We ran LAK + Landauer transport on the fcc Cu(111) / Ir2Si-terminated MnP-type IrSi(101) junction (listed bottom to top, common cell with 10:2 surface unit cells, peak strain 2.2%, successive crystals' close-packed directions rotated 7°) (remark: the same calculation in r2SCAN missed its lab check on sharp joins of pure metals; an idealized interface) and found that its resistance-area product is 3.90 fΩ m², its 1 − T̄ for electrons incident from the lower Cu (T̄ = mean transmission probability) is 85.2 %, its mean interface reflection probability for electrons from the upper IrSi is 43.6 % and its ballistic Landauer conductance per unit area is 0.1651 ×10¹⁵ S/m². We ran r2SCAN ΔSCF on HSE06 geometries on a Ge atom (bonded to 3 Si at 2.48 to 2.64 Å and 1 Ge at 2.64 Å; 1.7 Å from the defect's centre; 6.0 Å into the Si0.75Ge0.25 from the interface) at a Si vacancy (charge -2; 4.5 Å into the Si0.75Ge0.25 from the interface) in a stack of SiO2/strained-Si0.75Ge0.25(110) (in-plane lattice constant of Si) (remark: atoms' shifts narrowly missed their lab check; one small model of the interface) and found that its Ge 2p XPS chemical shift relative to the average binding energy inside defect-free Si0.75Ge0.25 is -0.54 eV. When hexagonal SrPtSb in P-6m2, #187 (cell and coordinates from the r²SCAN meta-GGA) is calculated with LAK + Boltzmann transport with a constant relaxation time (remark: the same calculation in r2SCAN missed its lab check on Hall coefficients for a constant mean free path; without dispersion, so weakly bound layers or chains may lie too far apart; so anisotropic that a polycrystal's value can lie far from the mean), the normal Hall coefficient at 295 K (low field along a, negative for n-type conduction) is 2.14 ×10⁻¹⁰ m³/C, the low-field ordinary Hall coefficient R_H at 295 K for B ∥ c is 6.61 ×10⁻¹⁰ m³/C and the low-field ordinary Hall constant at 295 K, averaged over field directions (positive if hole-like) is 3.63 ×10⁻¹⁰ m³/C. We ran PBEsol + defect scattering theory on off-center H_Si in orthorhombic ZrSi2 in Cmcm, #63 (Wyckoff 4c site of Si, shortest interatomic distance 2.39 Å (to Si)) (remark: not checked against measurements; may not be converged with the cell's size; another form has nearly the same energy) and found that its Δρ_0,avg/c in the dilute limit is 20.8 μΩ cm per at.%. We ran PBE0-D3(BJ)/SMD//B3LYP-D4 on the H2PO4⁻-assisted Si–O hydrolysis step in the aqueous etching of SiO2 (modeled by the Si(OH)3-OSiH3 cluster) (with 3 extra explicit water molecules and 1 M etchant, via an associative route other than the lowest route identified) (remark: this method missed its lab check) and found that its Gibbs energy of activation at 25 °C taken as the largest increase from the reactants or any preceding minimum is 68.1 kJ mol⁻¹. When gaseous BH2(AsH3) (name: (arsine)dihydridoboron) is calculated with B2GP-PLYP-D3(BJ)//ωB97X-D3(BJ) (remark: not checked against measurements), the VDE (rearranged anion) is 3.19 eV. We ran transition-state theory on rev-vdW-DF2//r2SCAN+rVV10 (no better than guessing on published processes) on the initial uptake of RuO4 after the inhibitor aniline (100 Pa; a layer with a one-molecule gap in each cell wherever it stays) on clean Cu(111) vs. SiOCH modelled as methylated a-SiO2 with 2.8 Si-CH3/nm² and 1.4 OH/nm² (10 Pa precursor partial pressure) (remark: this method missed its lab check on sticking probabilities; first steps on ideal surfaces, not a film's selectivity; one patch of a glass that a learned potential made; the slab may have a lower form; this approach missed its lab check on selectivity; uptake on Cu(111) is rough; uptake on SiOCH is rough) and found that its log10 of the uptake rate ratio of Cu(111) to SiOCH at 150 °C is 13.8, its log10 of the uptake rate ratio of Cu(111) to SiOCH at 250 °C is 11.9 and its log10 of the uptake rate ratio of Cu(111) to SiOCH at 350 °C is 10.6. When a Ga atom (bonded to 3 C, and to O of the surface) of intact adsorbed GaMe3 on amorphous Al2O3 surface at a coverage of 7.2 OH per nm² (adsorption density 0.90 nm⁻²) is calculated with r2SCAN on r2SCAN+rVV10 geometries (remark: one small patch, and a learned potential made the glass; the surface is metastable, as it has a lower form; a bond of the surface opens), the Q_Bader of Ga (ground state) is 1.37 e, the final-state Bader charge of Ga, including the core-hole charge is 1.65 e and the Bader electrons gained by the adsorbate upon core-hole creation (overestimates the charge transfer) is 0.13. When the gas-phase ion-pair formation e⁻ + NHMe → NMe⁺ (rearranged) + H⁻ + e⁻ (parent molecule: methylaminyl radical) is calculated with PBE0-D3(BJ)//ωB97X-D3(BJ) (remark: not checked against measurements), the thermodynamic threshold energy at 0 K is 10.57 eV. When the conversion of surface-bound O2 to 2 O adatoms on the Ru(0001) facet with an EtCp surface density of 1.9 per nm² (surface cell area 1.59 nm²) is calculated with harmonic transition-state theory on RPBE//rev-vdW-DF2 (remark: any barrier to entering the layer is left out; no saddle, as the path falls straight to the products), the log10(s_r) at 300 °C, with s_r the reactive sticking coefficient without blocking by the layer is 0.0. When tetragonal CsRh2As2 in I4/mmm, #139 (cell and coordinates from the r²SCAN meta-GGA) is calculated with HSE06 + Boltzmann transport with a constant mean free path (remark: not checked against measurements), the three-axis-averaged transverse orbital Δρ/ρ(0) at Bℓ = 100 T nm (ℓ the mean free path) is 1.0 %, the three-axis-averaged transverse orbital Δρ/ρ(0) at Bℓ = 1000 T nm (ℓ the mean free path) is 35 %, the ordinary (orbital) longitudinal magnetoresistance averaged over three axes at a field–mean-free-path product of 100 T nm is 0.17 % and the ordinary (orbital) longitudinal magnetoresistance averaged over three axes at a field–mean-free-path product of 1000 T nm is 9.2 %. When the reaction Ti(NH3)CpCl2* → Ti(HCl)(NH2)CpCl* on N/Ti-terminated TiN(100) is calculated with harmonic transition-state theory on optB88-vdW//rev-vdW-DF2 (remark: the same calculation in rev-vdW-DF2 missed its lab check on barriers; close to its periodic image, so may depend on the cell's size; only an estimate, as no saddle converged), the log10 of the reverse rate coefficient in s⁻¹ at 300 °C is 1.5. When the gas-phase dissociative electron attachment e⁻ + ReOCl3 → ReCl3⁻ + O is calculated with CCSD(T)//ωB97X-D3(BJ) (remark: not checked against measurements; a large triples correction; a ground state's spin is unsure), the thermodynamic threshold energy at 0 K is 3.75 eV. When wurtzite-type AlN doped with titanium on 4.17% of the cation sites and carbon on 4.17% of the anion sites (zero stress, one Al46Ti2C2N46 SQS supercell, coherent switching path through the planar layered-hexagonal structure) is calculated with GGA-PBEsol (remark: not checked against measurements), the switching barrier E_b is 171.2 meV per formula unit, the energy of the polarization-reversed state with respect to the starting state, for a fixed dopant arrangement is 14.3 meV per formula unit and the spontaneous polarization P_s (half the switched charge along c) is 131.8 μC/cm2. When gaseous Cu(OAc)2 (name: bis(acetato)copper) is calculated with ωB97M-V//ωB97X-D3(BJ), the E(anion, rearranged minimum) − E(anion, neutral geometry) is -1.40 eV. We ran transition-state theory on HSE06-D3(BJ)//r2SCAN+rVV10 on the reaction O-H* + ZrCp(NMe2)3 → O-Zr(C5H5)(NMe2)2* + HNMe2 (ZrCp(NMe2)3 = (cyclopentadienyl)tris(dimethylamido)zirconium) on a-HfO2 with a surface OH coverage of 6.7 per nm² (at a gas pressure of 10 Pa, in a 1.19 nm² simulation cell) (remark: r2SCAN+rVV10 missed its lab check on sticking probabilities; an upper limit; no saddle was found; one patch of a glass that a learned potential made) and found that its base-10 logarithm of the reactive sticking coefficient, 250 °C is 0.0. We ran r2SCAN with semicore states on an O atom (bonded to 2 In and 2 Zn at 1.92 to 2.39 Å) in indium zinc oxide (amorphous, 2 In per 1 Zn) (defect-free quenched configuration #1) (remark: such values missed their lab check; a learned potential made the glass) and found that its ¹⁷O quadrupolar coupling constant C_Q is 1.43 MHz. When the reaction O-H* + HfCp(OMe)3 → O-Hf(C5H5)(OMe)2* + MeOH (HfCp(OMe)3 = (cyclopentadienyl)trimethoxohafnium) on a-Ta2O5 with a surface OH coverage of 4.7 per nm² (1.27 nm² supercell) is calculated with rev-vdW-DF2//r2SCAN+rVV10 (remark: not checked against measurements; one patch of a glass that a learned potential made; the slab has a lower form), the reaction energy to the adsorbed products, relative to the separated reactants is -1.76 eV, the energy of the separated products relative to the separated reactants is -0.81 eV and the ΔE_des (gaseous product) is 0.95 eV. We ran ωB97M-V//ωB97X-D3(BJ) on the gas-phase dissociative electron attachment e⁻ + In(OEt) → In + OEt⁻ (remark: not checked against measurements) and found that its thermodynamic threshold energy at 0 K is 1.78 eV. We ran transition-state theory with Eckart tunneling on PBE0-D3(BJ)//ωB97X-D3(BJ) on the gas-phase reaction WF6 + Si(OSiH3)3 → WF5 + SiF(OSiH3)3 (second reactant: a molecular model of an E′ centre, which is a threefold Si with an unpaired electron; surface modeled: silica) (remark: not checked against measurements; overstated, as the saddle lies below the reactants; strong spin-orbit coupling is left out) and found that its log10(k_∞/cm³ molecule⁻¹ s⁻¹) at 100 °C is -12.1, its log10(k_∞/cm³ molecule⁻¹ s⁻¹) at 200 °C is -12.5, its log10(k_∞/cm³ molecule⁻¹ s⁻¹) at 300 °C is -12.7 and its log10(k_∞/cm³ molecule⁻¹ s⁻¹) at 400 °C is -12.8. When a Si atom (in C2H6NSi; bonded to H, N and C, and to O of the surface) of the adsorbed product of the step O-SiH(NMe2)2* → O-SiH(NMeCH2)* + HNMe2 (earlier: SiH(NMe2)3 binds at O-H and loses NMe2 as HNMe2) on amorphous SiO2 surface at a coverage of 4.1 OH per nm² (adsorption density 0.69 nm⁻²) is calculated with PBEsol ΔSCF on r2SCAN+rVV10 geometries (remark: not checked against measurements; one small patch, and a learned potential made the glass; the surface is metastable, as it has a lower form; the product may have lower forms), the core-level Si 2p3/2 binding-energy shift (relative to Si bonded to H and 3 N in gaseous SiH(NMe2)3) is 1.51 eV. We ran r²SCAN on orthorhombic TiNi2Cu in Pmmn, #59 (in the setting with a < b) (remark: not checked against measurements) and found that its electron-phonon mass enhancement parameter λ is 0.229, its a-axis transport EPC constant is 0.218, its transport e-ph coupling strength in the b direction, λ_tr,b is 0.226, its transport electron-phonon coupling constant λ_tr along c is 0.244 and its ω_log is 20.9 meV. We ran scalar-relativistic LDA on a pair of neutral S and Hf atoms in vacuum (lowest-energy electronic solution found, head-on encounter, energy as E_CM) (remark: not checked against measurements; lacks spin-orbit coupling, which matters here) and found that its minimum internuclear distance at a collision energy of 1 eV is 1.614 angstrom, its minimum internuclear distance at a collision energy of 3 eV is 1.573 angstrom, its minimum internuclear distance at a collision energy of 10 eV is 1.468 angstrom, its minimum internuclear distance at a collision energy of 30 eV is 1.296 angstrom, its minimum internuclear distance at a collision energy of 100 eV is 1.038 angstrom and its minimum internuclear distance at a collision energy of 300 eV is 0.806 angstrom. We ran r²SCAN on cubic Mo in Im-3m, #229 (fully relaxed (123)[11-1] shear deformation) and found that its frequency of the softest non-translational phonon mode in a small supercell under 21% shear strain (negative values denote imaginary modes) is 3.07 THz. When a PKA on the Ge sublattice of cubic Ge in Fd-3m, #227 (primary knock-on atom with 4 bonds to Ge, given 20.6 eV of kinetic energy along [-1 0.19 0], 47° from head-on with a bonded neighbor, aimed 1.5 Å wide of the Ge atom 4.5 Å ahead, one 144-atom simulation at 0 K) is calculated with r2SCAN molecular dynamics, the PKA displacement magnitude Δr(t = 663.52 fs) is 5.70 angstrom. We ran GGA-PBEsol on AuCd-type MoPt (r²SCAN meta-GGA geometry, axes labelled c, a, b from longest to shortest) and found that its mean Fermi velocity v_F is 4.87 ×10⁵ m/s. When the reaction NbCp(CO)4* → Nb(CO)4* + (Cp)* on Si-terminated NbSi2(10-12) is calculated with harmonic transition-state theory on optB88-vdW//rev-vdW-DF2 (remark: the same calculation in rev-vdW-DF2 missed its lab check on barriers; the barrier may be far too high, as the path may not begin at the reactant's lowest pose), the log10 of the rate constant of the forward reaction in s⁻¹ at 200 °C is 2.3, the log10 of the rate constant of the forward reaction in s⁻¹ at 300 °C is 4.2, the log10 of the rate constant of the forward reaction in s⁻¹ at 400 °C is 5.5 and the base-10 logarithm of the reactive sticking coefficient at 300 °C is -2.5. When the reaction Si-CH3 + HCl → Si-Cl + CH4 of one molecule with one Si-CH3 bond in porous organosilicate glass (SiCOH) with two methyl groups to three Si (modelled as Si27C18O45H54) (at one 1.84 Å bond picked for a low product, with the attacked Si bonded to 3 O and 1 C, and the leaving C to 3 H and 1 Si at angles of 110°, 111° and 111° to the bond, in the product) is calculated with r2SCAN+rVV10 (remark: the glass is a bond-switching model), the Bader effective charge of the Si being attacked is 3.21 e and the Bader charge of the chlorine from the molecule is -0.78 e. When the gas-phase dissociative ionization e⁻ + CuF(NH2) → Cu(NH2) + F⁺ + 2 e⁻ is calculated with PBE0-D3(BJ)//ωB97X-D3(BJ) (remark: not checked against measurements; the double hybrid and the other functionals disagree), the thermodynamic threshold energy at 0 K is 21.71 eV. We ran B3LYP-D4/C-PCM on the first intermediate in the aqueous cleavage of the Ge-Ge bond of GeH(GeH3)F-GeH3 (a cluster model of germanium) by F⁻ (3 further explicit waters, etchant at 1 mol/L, associative path; at this point: adduct) and found that its interatomic distance r(Ge-Ge) for the bond to the departing group is 2.433 angstrom. We ran B2GP-PLYP-D3(BJ)//ωB97X-D3(BJ) on the gas-phase dissociative electron attachment e⁻ + Mo(EtCp)2H2 → Mo(EtCp)H2 + EtCp⁻ (remark: not checked against measurements) and found that its thermodynamic threshold energy at 0 K is 3.77 eV. When a Ga atom (bonded to 4 O; 3.61 Å from the defect) at an O vacancy (charge 0; the missing O was bonded to 3 In and 1 Ga; nearest metals Ga at 1.8 Å, In at 2.0 Å, In at 2.3 Å, In at 2.6 Å and Ga at 3.6 Å) in amorphous InGaZnO4 is calculated with HSE06 on r2SCAN geometries (remark: such values missed their lab check; a learned potential made the glass; it may ionize in a larger cell), the C_Q(⁷¹Ga) is 12.6 MHz.